Calculated properties

According to r²SCAN+rVV10, a Cl atom (bonded to Ge) of intact adsorbed GeCl4 on bare NiSi(010), in the setting Pnma, whose b is the shortest axis (coverage 0.89 per nm²) (remark: the thin slab distorts; the surface is metastable, as it has a lower form; partly dissociated, with a bond stretched by over 18%; at best metastable, as a reacted form is lower) has a bond length Cl-Ge of 2.15 Å and a height above the adsorbate-free surface's top heavy atom of 4.3 Å.